Within DFT-PBEsol, the InSeO3F (100) surface (space group P2_1/m, monoclinic) (8.4 Å thick layer) is found to have a theoretical smallest direct gap of 2.846 eV.
Within hybrid DFT (HSE06), Pt5In (space group Cmmm) is found to have a theoretical energy gap of 0.00 eV.